Calculated properties

| crystal | system | functional | remark | result |
|---|---|---|---|---|
| the reaction SiH2OH* → SiH2* + OH* on Si-terminated hexagonal MoSi2(10-11) | - | harmonic transition-state theory on r2SCAN+rVV10//rev-vdW-DF2 | the same calculation in rev-vdW-DF2 missed its lab check on barriers | log10 k$_{b}$ (s⁻¹ per site, unit coverages) at 300 °C 9.2 |
| the reaction Hf(N(CH3)2)2(NH2)* + H* → Hf(N(CH3)2)(NH2)* + HN(CH3)2* on Hf/N-terminated HfN(100) | - | harmonic transition-state theory on optB88-vdW//rev-vdW-DF2 | the same calculation in rev-vdW-DF2 missed its lab check on barriers; the program warned about an electronic state; only an estimate, as no saddle converged | log10 k$_{b}$ (s⁻¹ per site, unit coverages) at 300 °C 6.1 |
| CH$_{2}$(ads) → CH(ads) + H(ads) on Si-terminated PtSi(011) (axes b < a < c) | - | harmonic transition-state theory on optB88-vdW//rev-vdW-DF2 | the same calculation in rev-vdW-DF2 missed its lab check on barriers; the surface itself rearranges | log10 k$_{b}$ (s⁻¹ per site, unit coverages) at 300 °C 1.3 |
| the reaction TaH* → Ta* + H* on Si-terminated TaSi2(10-12) | - | harmonic transition-state theory on optB88-vdW//rev-vdW-DF2 | the same calculation in rev-vdW-DF2 missed its lab check on barriers | log10 k$_{b}$ (s⁻¹ per site, unit coverages) at 300 °C 11.1 |
| Cl–H bond scission in adsorbed HCl to give adatoms on carbon-precovered Mo(110) (5.3 C atoms/nm²) | slab cell with a surface area of 1.12 nm² | harmonic transition-state theory on RPBE//rev-vdW-DF2 | the surface itself rearranges; the layer rearranges into a lower form than its reference; the layer has a lower arrangement that the search missed; the saddle is mainly another motion than the bond's breaking | log10 k$_{b}$ (s⁻¹ per site, unit coverages) at 300 °C -7.5 |
| the reaction CN* → C* + N* on Si/Ti-terminated C54-TiSi2(131) (axes a < b < c) | - | harmonic transition-state theory on optB88-vdW//rev-vdW-DF2 | the same calculation in rev-vdW-DF2 missed its lab check on barriers; the surface itself rearranges | log10 k$_{b}$ (s⁻¹ per site, unit coverages) at 300 °C -4.8 |
| reaction RuCp2* → Ru(Cp)* + (Cp)* on Ru(0001) | - | harmonic transition-state theory on RPBE//rev-vdW-DF2 | the saddle is mainly another motion than the bond's breaking | log10 k$_{b}$ (s⁻¹ per site, unit coverages) at 300 °C -14.3; log10 of the reactive sticking coefficient at 300 °C -18.1 |
| SiHF$_{2}$* → SiHF* + F* on the Si-terminated NbSi$_{2}$(10$\bar{1}$2) surface | - | harmonic transition-state theory on rev-vdW-DF2 | this method missed its lab check on barriers; the surface itself rearranges | log10 k$_{b}$ (s⁻¹ per site, unit coverages) at 300 °C 8.9 |